First-principles data

formula  symmetry  theory  net magnetic moment μ [Bohr magnetons per atom]
tetragonal Ru₂PtCoAl₂  P4mm  r2SCAN  0.60